Relaxed structures from a DFT study of Ni(cyclo[CCHCHCHCH])(CH2CHCH2) adsorbed on Ni/Si-terminated NiSi(010) (axes b < a < c)

They can include metastable forms and reference structures, such as a clean host or a free molecule. Learned potentials proposed many of the starting structures, and made any amorphous part.

A slab (C8H9Ni41Si40), relaxed in rev-vdW-DF2 with the first 32 atoms held:
98
Lattice="11.2008 0 0 -5.6004 10.3126 0 0 0 25" pbc="T T F"
Ni 1.742 0.04 6
Ni 7.342 0.04 6
Si -0.473 0.931 6
Si 5.128 0.931 6
Ni 1.058 2.618 6
Ni 6.659 2.618 6
Si 3.273 3.509 6
Si 8.873 3.509 6
Ni 1.742 5.196 6
Ni 7.343 5.196 6
Si -0.473 6.087 6
Si 5.128 6.087 6
Ni 1.058 7.774 6
Ni 6.659 7.774 6
Si -2.328 8.666 6
Si 3.273 8.666 6
Si 2.328 1.647 7.682
Si 7.928 1.647 7.682
Ni -1.058 2.538 7.682
Ni 4.542 2.538 7.682
Si 0.473 4.225 7.682
Si 6.073 4.225 7.682
Ni -1.742 5.117 7.682
Ni 3.858 5.117 7.682
Si -3.273 6.803 7.682
Si 2.328 6.803 7.682
Ni -1.058 7.695 7.682
Ni 4.542 7.695 7.682
Si 0.473 9.382 7.682
Si 6.073 9.382 7.682
Ni -1.742 10.273 7.682
Ni 3.858 10.273 7.682
Si 5.174 0.916 9.296
Ni 6.675 2.636 9.329
Si 3.23 3.533 9.299
Ni 7.371 5.195 9.332
Si -2.362 8.664 9.329
Ni 1.72 0.052 9.392
Ni 7.36 0.064 9.377
Si -0.496 0.956 9.379
Ni 1.039 2.634 9.39
Si 8.912 3.507 9.385
Ni 1.733 5.211 9.38
Si -0.472 6.057 9.357
Si 5.119 6.11 9.358
Ni 1.066 7.77 9.364
Ni 6.644 7.791 9.373
Si 3.266 8.682 9.354
Ni 4.53 2.531 10.856
Si 6.034 4.256 10.937
Ni -1.707 10.262 10.944
Si 2.42 1.687 11.003
Ni 3.863 5.105 11.033
Si -3.206 6.761 10.986
Ni -1.044 7.659 10.958
Si 0.451 9.364 10.991
Si 5.98 9.412 11.046
Si 7.914 1.705 11.053
Si 0.447 4.202 11.067
Ni -1.705 5.069 11.103
Si 2.36 6.822 11.064
Ni 4.489 7.725 11.053
Ni 3.846 10.302 11.069
Ni -1.096 2.519 11.155
Ni 1.814 0.059 12.4
Ni 7.27 0.144 12.514
Ni 1.155 2.643 12.536
Ni 6.424 2.721 12.53
Ni 7.334 5.209 12.498
Ni 6.702 7.79 12.454
Ni 1.072 7.85 12.541
Si 5.135 0.827 12.624
Ni 1.77 5.216 12.556
Si 5.233 6.101 12.558
Si -2.383 8.617 12.574
Si 3.307 3.506 12.705
Si -0.347 6.102 12.672
Si -0.321 0.882 12.772
Si 8.704 3.394 12.798
Si 3.188 8.797 12.784
C 4.576 2.757 13.928
Ni 7.877 1.912 14.254
C 4.428 1.325 14.395
C 4.149 9.084 14.432
C 10.296 0.21 14.512
H 3.421 0.914 14.534
H 4.971 8.353 14.493
C 5.716 3.27 14.623
H 5.985 4.322 14.676
H 0.066 0.165 15.053
C 9.37 1.179 15.219
H 3.47 8.886 15.281
C 5.429 1.13 15.443
H 9.925 2.066 15.575
C 6.204 2.275 15.571
H 5.537 0.211 16.017
H 8.885 0.69 16.088
H 6.886 2.493 16.395

A slab (C8H9Ni41Si40), relaxed in rev-vdW-DF2 with the first 32 atoms held:
98
Lattice="11.2008 0 0 -5.6004 10.3126 0 0 0 25" pbc="T T F"
Ni 1.742 0.04 6
Ni 7.342 0.04 6
Si -0.473 0.931 6
Si 5.128 0.931 6
Ni 1.058 2.618 6
Ni 6.659 2.618 6
Si 3.273 3.509 6
Si 8.873 3.509 6
Ni 1.742 5.196 6
Ni 7.343 5.196 6
Si -0.473 6.087 6
Si 5.128 6.087 6
Ni 1.058 7.774 6
Ni 6.659 7.774 6
Si -2.328 8.666 6
Si 3.273 8.666 6
Si 2.328 1.647 7.682
Si 7.928 1.647 7.682
Ni -1.058 2.538 7.682
Ni 4.542 2.538 7.682
Si 0.473 4.225 7.682
Si 6.073 4.225 7.682
Ni -1.742 5.117 7.682
Ni 3.858 5.117 7.682
Si -3.273 6.803 7.682
Si 2.328 6.803 7.682
Ni -1.058 7.695 7.682
Ni 4.542 7.695 7.682
Si 0.473 9.382 7.682
Si 6.073 9.382 7.682
Ni -1.742 10.273 7.682
Ni 3.858 10.273 7.682
Si 5.178 0.945 9.299
Si 3.247 3.542 9.327
Si -0.431 6.073 9.313
Ni 6.63 7.79 9.349
Si -2.387 8.663 9.3
Ni 1.704 0.05 9.39
Ni 7.372 0.043 9.351
Si 10.7 0.914 9.392
Ni 1.029 2.617 9.351
Ni 6.677 2.632 9.36
Si 8.873 3.495 9.364
Ni 1.754 5.219 9.356
Ni 7.336 5.209 9.387
Si 5.11 6.119 9.368
Ni 1.088 7.791 9.36
Si 3.308 8.679 9.389
Ni 4.525 2.55 10.915
Ni -1.045 7.686 10.877
Ni -1.752 10.291 10.88
Si 2.355 1.671 10.998
Si 0.433 4.206 11.001
Si 6.022 4.242 11.015
Ni -1.73 5.111 10.984
Si -3.213 6.86 11.005
Si 0.406 9.421 10.973
Si 7.932 1.604 11.061
Ni -1.092 2.508 11.111
Ni 3.884 5.155 11.069
Si 2.309 6.802 11.072
Ni 4.501 7.688 11.139
Si 6.097 9.302 11.104
Ni 3.903 10.255 11.149
Ni 1.825 0.061 12.522
Ni 6.569 2.646 12.513
Ni 1.142 2.693 12.539
Ni 1.712 5.185 12.527
Ni 7.344 5.266 12.466
Ni 0.906 7.831 12.531
Ni 7.152 0.104 12.578
Si 3.268 3.475 12.642
Si 8.706 3.512 12.635
Si -0.424 6.018 12.643
Si -2.13 8.714 12.643
Si 4.993 0.936 12.681
Ni 6.926 7.809 12.722
Si 2.985 8.678 12.674
Si -0.366 1.083 12.821
Si 5.235 6.115 12.752
Ni 5.047 9.155 13.398
H 7.889 0.672 14.383
C 10.175 0.614 14.489
H 3.377 6.223 14.46
C 4.47 6.348 14.513
H 6.949 7.358 14.608
C 6.189 8.145 14.852
C 8.806 0.694 14.99
C 4.855 7.725 14.985
H 4.854 5.575 15.205
H -4.622 8.953 15.47
H 0.903 0.866 15.638
C -0.184 0.81 15.663
H 4.199 8.248 15.691
C 8.831 0.88 16.353
C 10.209 0.961 16.77
H 7.963 0.977 17.004
H 10.546 1.148 17.788

A slab (C8H9Ni41Si40), relaxed in rev-vdW-DF2 with the first 32 atoms held:
98
Lattice="11.2008 0 0 -5.6004 10.3126 0 0 0 25" pbc="T T F"
Ni 1.742 0.04 6
Ni 7.342 0.04 6
Si -0.473 0.931 6
Si 5.128 0.931 6
Ni 1.058 2.618 6
Ni 6.659 2.618 6
Si 3.273 3.509 6
Si 8.873 3.509 6
Ni 1.742 5.196 6
Ni 7.343 5.196 6
Si -0.473 6.087 6
Si 5.128 6.087 6
Ni 1.058 7.774 6
Ni 6.659 7.774 6
Si -2.328 8.666 6
Si 3.273 8.666 6
Si 2.328 1.647 7.682
Si 7.928 1.647 7.682
Ni -1.058 2.538 7.682
Ni 4.542 2.538 7.682
Si 0.473 4.225 7.682
Si 6.073 4.225 7.682
Ni -1.742 5.117 7.682
Ni 3.858 5.117 7.682
Si -3.273 6.803 7.682
Si 2.328 6.803 7.682
Ni -1.058 7.695 7.682
Ni 4.542 7.695 7.682
Si 0.473 9.382 7.682
Si 6.073 9.382 7.682
Ni -1.742 10.273 7.682
Ni 3.858 10.273 7.682
Ni 1.773 0.04 9.349
Si -0.453 0.972 9.325
Si 3.249 3.518 9.331
Si 5.165 6.088 9.315
Ni 1.022 7.776 9.338
Si 3.203 8.665 9.293
Ni 7.324 0.061 9.365
Si 5.132 0.913 9.37
Ni 1.059 2.643 9.37
Ni 6.665 2.634 9.379
Si 8.884 3.531 9.364
Ni 1.715 5.203 9.379
Ni 7.367 5.209 9.363
Si -0.497 6.073 9.383
Ni 6.69 7.784 9.372
Si -2.293 8.666 9.37
Ni 4.495 7.696 10.898
Si 5.997 9.396 10.935
Ni 3.837 10.28 10.904
Si 2.402 1.619 10.999
Ni 4.546 2.541 10.981
Si 6.025 4.264 11.003
Ni 3.858 5.128 10.954
Si 2.334 6.826 11.008
Si 7.965 1.689 11.051
Ni -1.093 2.552 11.053
Si 0.44 4.235 11.085
Ni -1.71 5.114 11.149
Si -3.216 6.8 11.06
Ni -1.048 7.669 11.079
Si 0.491 9.326 11.071
Ni -1.691 10.234 11.12
Ni 6.562 7.823 12.422
Ni 1.693 0.044 12.469
Ni 7.404 0.076 12.537
Ni 1.091 2.584 12.487
Ni 6.655 2.721 12.518
Ni 1.793 5.24 12.53
Si -0.419 0.845 12.567
Si 5.273 0.968 12.626
Si 3.205 3.476 12.623
Ni 7.241 5.279 12.558
Si 5.096 6.108 12.646
Ni 1.175 7.803 12.626
Si -2.464 8.624 12.708
Si 3.32 8.666 12.657
Si 8.779 3.589 12.793
Si -0.363 6.103 12.806
H -0.428 3.126 14.172
C -1.864 8.223 14.437
C -1.469 3.365 14.457
H 0.273 8.988 14.566
H 9.328 2.446 14.926
Ni -1.004 6.407 14.963
C -0.564 8.477 15.046
H -3.732 7.356 15.327
C -1.427 4.466 15.472
H 0.734 4.505 15.543
C -2.693 7.653 15.459
C -0.187 4.9 15.983
H -2.326 4.582 16.088
C -0.602 8.02 16.38
C -1.913 7.506 16.635
H -0.098 5.267 17.007
H 0.226 8.041 17.085
H -2.246 7.054 17.568

A slab (C8H9Ni41Si40), relaxed in rev-vdW-DF2 with the first 32 atoms held:
98
Lattice="11.2008 0 0 -5.6004 10.3126 0 0 0 25" pbc="T T F"
Ni 1.742 0.04 6
Ni 7.342 0.04 6
Si -0.473 0.931 6
Si 5.128 0.931 6
Ni 1.058 2.618 6
Ni 6.659 2.618 6
Si 3.273 3.509 6
Si 8.873 3.509 6
Ni 1.742 5.196 6
Ni 7.343 5.196 6
Si -0.473 6.087 6
Si 5.128 6.087 6
Ni 1.058 7.774 6
Ni 6.659 7.774 6
Si -2.328 8.666 6
Si 3.273 8.666 6
Si 2.328 1.647 7.682
Si 7.928 1.647 7.682
Ni -1.058 2.538 7.682
Ni 4.542 2.538 7.682
Si 0.473 4.225 7.682
Si 6.073 4.225 7.682
Ni -1.742 5.117 7.682
Ni 3.858 5.117 7.682
Si -3.273 6.803 7.682
Si 2.328 6.803 7.682
Ni -1.058 7.695 7.682
Ni 4.542 7.695 7.682
Si 0.473 9.382 7.682
Si 6.073 9.382 7.682
Ni -1.742 10.273 7.682
Ni 3.858 10.273 7.682
Si 5.141 0.925 9.349
Si -0.484 0.952 9.348
Si 3.289 3.506 9.348
Si 8.871 3.511 9.347
Ni 1.749 5.197 9.322
Si 5.163 6.092 9.326
Si 3.242 8.689 9.328
Ni 1.73 0.043 9.385
Ni 7.335 0.065 9.36
Ni 1.066 2.632 9.355
Ni 6.666 2.625 9.378
Ni 7.362 5.202 9.381
Si -0.472 6.101 9.354
Ni 1.043 7.8 9.371
Ni 6.67 7.792 9.391
Si -2.327 8.662 9.354
Si 2.423 1.66 10.982
Ni -1.085 2.542 11.026
Si 0.468 4.23 11.011
Ni 3.891 5.111 10.967
Si 2.33 6.756 10.993
Ni 4.499 7.682 10.969
Si 5.958 9.412 11.015
Ni -1.724 10.229 11.034
Ni 3.816 10.309 11.033
Si 7.91 1.671 11.098
Ni 4.59 2.53 11.051
Si 6.081 4.206 11.054
Ni -1.707 5.122 11.053
Si -3.214 6.819 11.053
Ni -1.062 7.699 11.075
Si 0.498 9.405 11.102
Ni 1.694 0.104 12.432
Ni 1.174 2.684 12.467
Ni 7.332 5.239 12.549
Ni 6.593 7.813 12.45
Si 3.152 8.631 12.541
Si 5.076 0.904 12.636
Ni 1.787 5.199 12.557
Si 5.169 6.056 12.648
Ni 1.09 7.772 12.552
Si -0.377 1.035 12.675
Si 3.299 3.515 12.716
Si 8.872 3.551 12.687
Si -0.335 6.046 12.654
Si -2.46 8.665 12.728
Ni 7.37 0.1 12.787
Ni 6.66 2.65 12.753
C 9.887 1.31 14.359
C 9.241 2.72 14.383
Ni 5.73 0.443 14.624
C 8.732 0.365 14.558
C 7.756 2.476 14.572
C -1.946 8.696 14.587
H 3.049 0.51 14.678
C 7.494 1.043 14.719
H -1.05 8.094 14.801
H 3.299 9.686 14.985
C -1.773 10.128 15.03
H 7.154 3.214 15.115
H -1.489 3.41 15.1
H -2.796 8.226 15.12
H -0.56 1.195 15.157
C 4.554 0.192 16.181
H 4.359 1.155 16.66
H -0.573 9.747 16.814

A slab (C8H9Ni41Si40), relaxed in rev-vdW-DF2 with the first 32 atoms held:
98
Lattice="11.2008 0 0 -5.6004 10.3126 0 0 0 25" pbc="T T F"
Ni 1.742 0.04 6
Ni 7.342 0.04 6
Si -0.473 0.931 6
Si 5.128 0.931 6
Ni 1.058 2.618 6
Ni 6.659 2.618 6
Si 3.273 3.509 6
Si 8.873 3.509 6
Ni 1.742 5.196 6
Ni 7.343 5.196 6
Si -0.473 6.087 6
Si 5.128 6.087 6
Ni 1.058 7.774 6
Ni 6.659 7.774 6
Si -2.328 8.666 6
Si 3.273 8.666 6
Si 2.328 1.647 7.682
Si 7.928 1.647 7.682
Ni -1.058 2.538 7.682
Ni 4.542 2.538 7.682
Si 0.473 4.225 7.682
Si 6.073 4.225 7.682
Ni -1.742 5.117 7.682
Ni 3.858 5.117 7.682
Si -3.273 6.803 7.682
Si 2.328 6.803 7.682
Ni -1.058 7.695 7.682
Ni 4.542 7.695 7.682
Si 0.473 9.382 7.682
Si 6.073 9.382 7.682
Ni -1.742 10.273 7.682
Ni 3.858 10.273 7.682
Ni 1.038 2.634 9.339
Si 3.23 3.508 9.319
Si 5.178 6.095 9.306
Ni 1.029 7.778 9.345
Si 3.233 8.688 9.316
Ni 1.746 0.062 9.383
Ni 7.335 0.056 9.354
Si 5.135 0.919 9.357
Si -0.485 0.959 9.352
Ni 6.679 2.629 9.374
Si 8.899 3.503 9.377
Ni 1.718 5.197 9.371
Ni 7.379 5.202 9.363
Si -0.483 6.069 9.374
Ni 6.688 7.792 9.382
Si -2.316 8.689 9.359
Ni 4.55 2.558 10.94
Ni 3.869 5.13 10.924
Ni 4.508 7.694 10.928
Si 2.357 1.713 11.038
Si 6.043 4.266 10.995
Si 2.356 6.816 10.981
Ni -1.066 7.682 11.04
Si 0.441 9.366 11.028
Si 5.992 9.397 10.968
Ni 3.847 10.279 11.031
Si 7.939 1.646 11.052
Ni -1.079 2.51 11.118
Si 0.486 4.144 11.097
Ni -1.708 5.09 11.087
Si -3.214 6.794 11.066
Ni -1.716 10.284 11.083
Ni 1.728 0.06 12.41
Ni 6.602 7.835 12.438
Ni 7.319 0.054 12.536
Ni 6.644 2.707 12.516
Ni 1.811 5.235 12.513
Ni 1.1 7.786 12.528
Si 5.223 0.967 12.641
Si 3.312 3.522 12.629
Ni 7.268 5.262 12.575
Si 5.136 6.102 12.621
Si 3.2 8.629 12.629
Si -0.362 0.875 12.678
Si 8.802 3.53 12.749
Si -0.352 6.084 12.666
Si -2.415 8.657 12.713
Ni 1.162 2.634 12.763
Ni -1.888 5.277 14.114
C -1.272 3.44 14.503
C -1.828 8.335 14.517
C 10.481 1.148 14.64
C 0.202 3.301 14.602
H -0.727 8.379 14.586
H 8.353 1.877 14.689
C 9.412 2.144 14.668
C 0.538 1.948 14.756
H 0.848 4.139 14.855
C -2.371 7.036 15.042
H 1.475 1.542 15.136
H -3.47 6.988 15.059
H -2.232 9.173 15.119
H 10.383 0.187 15.155
C -1.68 6.158 15.898
H -0.627 6.336 16.138
H -2.222 5.52 16.599
